r2SCAN predicts that Ca2PtInO6 [P21/c] has a modulus of elasticity in shear of 64.0 GPa, an E-modulus of 170 GPa, a transverse contraction ratio of 0.32, a mass per unit volume of 6.59 g/cc, a modulus of hydrostatic compression of 159 GPa and a universal elastic anisotropy index of 0.15.
r2SCAN gives MgCsH$_{3}$ [R-3m] a stiffness coefficient c$_{11}$ of 51.9 GPa, a stiffness coefficient c$_{12}$ of 14.9 GPa, a stiffness coefficient c$_{13}$ of 4.9 GPa, a stiffness coefficient c$_{33}$ of 72.2 GPa, a stiffness coefficient c$_{44}$ of 17.5 GPa and a stiffness coefficient c$_{14}$ of -1.8 GPa.
r2SCAN+rVV10 shifted to the HSE06 gap gives PbK$_{2}$Br$_{4}$ [Cmmm] a static refractive index n(0) of 1.80, a high-frequency dielectric constant of 3.23, an index of refraction at 589 nm of 1.85, an optical anisotropy Δn in the long-wavelength limit of 0.044, a birefringence at 589 nm of 0.052 and an Abbe number of 20.
r2SCAN gives Ti4VIr5 [Pmmm] a titanium 3d occupation number per atom of 2.8, a centre of gravity of the occupied Ti 3d states with respect to the Fermi energy of -2.89 eV, a vanadium 3d occupation number per atom of 3.8, a centre of gravity of the occupied V 3d states with respect to the Fermi energy of -2.58 eV, an iridium 5d occupation number per atom of 7.9 and a centre of gravity of the occupied Ir 5d states with respect to the Fermi energy of -3.73 eV.